crystal	functional	remark	ΔE_v (RbSmO2 relative to ZnO) [eV]	ΔE_c (RbSmO2 relative to ZnO) [eV]
R-3m RbSmO2(0001) on P63mc ZnO(10-10)	r2SCAN+rVV10 with HSE06 band edges	4f levels left out	1.80	4.16